Simulation summary

r2SCAN run on FeBiIO6 (P-31c, No. 163) finished: effective mass of electrons = 3.90 m₀
r²SCAN+U shifted to the HSE06 gap run on CrAl2O5 (Cmcm, No. 63) finished: refractive index n along [100] at λ = 589 nm = 1.99, index of refraction along b at a wavelength of 589 nm = 2.07, refractive index along the c axis at 589 nm = 2.29
r2SCAN run on Y2TiZnAs2O2 (P-4m2) finished: elastic stiffness constant C11 = 181 GPa, elastic stiffness constant C12 = 58.2 GPa, elastic stiffness constant C13 = 50.6 GPa, elastic stiffness constant C33 = 118 GPa, elastic stiffness constant C44 = 32.4 GPa, elastic stiffness constant C66 = 72.9 GPa
r2SCAN run on GaAu2BaGe (I-4m2, No. 119) finished: average Bader volume of Ba = 25.9 Å³, average Bader volume of Au = 26.9 Å³, average Bader volume of Ga = 17.2 Å³, average Bader volume of Ge = 19.3 Å³
r2SCAN run on Pd9CuSb2 (P4/mmm) finished: formation energy per atom = -0.28 eV per atom
r2SCAN run on ZrNiCuGa (F-43m) finished: elastic stiffness constant C11 = 195 GPa, elastic stiffness constant C12 = 136 GPa, elastic stiffness constant C44 = 62.3 GPa
r²SCAN+U+rVV10 run on GeV2Br6 (C2/m, No. 12) finished: hole density-of-states effective mass = 6.2 m₀, valence-band effective DOS at 300 K = 3.9e+20 per cm³, ΔE to next VB (same spin) = 0.00 eV
r2SCAN run on ordered In0.5Ga0.5 (Pmmn, No. 59) finished: average Bader volume of In = 24.8 Å³, average Bader volume of Ga = 19.9 Å³
r2SCAN run on Pt12Pd3Ru (P4/mmm, No. 123), Mössbauer signal from 99Ru nuclei finished: Ru isomer shift δ (vs. Ru metal) = -0.42 mm/s, Ru quadrupole interaction eQV_zz = 0.16 mm/s, electric field gradient Vzz at Ru = 2.10 ×10²¹ V/m², electric field gradient asymmetry η at the ruthenium nucleus = 0.00
r2SCAN run on Sn2NiBa (R-3m, No. 166) finished: Ba 5p orbital occupancy per atom = 6.0, band center ε_5p − EF of occupied Ba states = -13.97 eV, Ni 3d orbital occupancy per atom = 9.0, band center ε_3d − EF of occupied Ni states = -1.51 eV, Sn 5s orbital occupancy per atom = 1.6, band center ε_5s − EF of occupied Sn states = -7.27 eV
r2SCAN run on Al2AuRh (P4/mmm, No. 123) finished: Re(ε) at 633 nm = -3.8, imaginary relative permittivity (2nk) at 633 nm = 9.0
r2SCAN run on Cu2Li3O4 (C2/m, No. 12) finished: elastic stiffness constant C11 = 163 GPa, elastic stiffness constant C12 = 75.1 GPa, elastic stiffness constant C13 = 46.1 GPa, elastic stiffness constant C22 = 335 GPa, elastic stiffness constant C23 = 49.9 GPa, elastic stiffness constant C33 = 75.8 GPa
HSE06 run on Bi6VO16P2 (C2, No. 5) finished: largest sphere-integrated V moment magnitude = 0.78 Bohr magnetons
r²SCAN shifted to the HSE06 gap run on ferroelastic tripotassium sodium diselenate finished: direct absorption onset at α = 1 μm⁻¹ = 6.77 eV, calculated excess of the optical onset over the energy gap = 0.81 eV, direct absorption onset at α = 10 μm⁻¹ = 7.09 eV, direct absorption coefficient at 589 nm = 0.00 per μm, limiting efficiency of a 0.5-micrometre-thick solar cell based on the direct absorption spectrum = 0.0 %
HSE06 run on Ag2CaGeS4 (I-42m, No. 121) finished: calculated minimum direct band gap = 1.64 eV, calculated E_gap with SO coupling = 1.03 eV
r²SCAN+rVV10 shifted to the HSE06 gap run on C4H4O4Br2 (C2/c, No. 15) finished: refractive index at 589 nm for light polarized at 14° to a = 1.67, index of refraction along b at a wavelength of 589 nm = 1.73, refractive index at 13° from [001] at a wavelength of 589 nm = 1.87